Simulation summary

C1 Si2 Sn1 [P2/m] | DFT-PBEsol | electronic density of states near the Fermi level (within about 0.4 eV): 0.098 states/eV per atom